DFT results

AuAgF6 (P312)
functional: GGA-PBEsol
ΔHf: -1.09 eV atom⁻¹

MgZr4InC2 (P-6m2)
functional: TPSS
remark: doubtful: it includes the strain energy of another functional's geometry
ΔHf: -0.68 eV atom⁻¹

ReMoSe4 (Cmm2)
functional: vdW-DF-cx
remark: doubtful: it includes the strain energy of another functional's geometry
ΔHf: -0.39 eV atom⁻¹

SrMnF6 (P312)
functional: SCAN
ΔHf: -3.29 eV atom⁻¹